* tetragonal Sn2Ag (I4/mmm): PET-MAD-S 1.6 (machine-learned potential) formation energy 0.14 eV/atom